DFT results

formula, case, functional, remark, segregation energy from a substitutional site in bulk Mo (negative if bound) (most stable site) [eV]
Be segregated at the Σ5 (310)[001] symmetric tilt grain boundary in bcc Mo, one solute atom per 0.78 nm², RPBE, the same calculation in r2SCAN missed its lab check, -1.06